DFT results

formula  symmetry  system  method  remark  initial-state Al 2p binding-energy shift from the perfect crystal (mean over 8 atoms 3.0 Å from the defect's centre) [eV]  initial-state Al 2p binding-energy shift from the perfect crystal (mean over 4 atoms 3.1 Å from the defect's centre) [eV]  initial-state Al 2p binding-energy shift from the perfect crystal (one atom 5.0 Å from the defect's centre) [eV]
wurtzite AlN  P63mc  B on Al's site, charge 0  r²SCAN  such values missed their lab check, which had only other elements  0.04  0.08  -0.11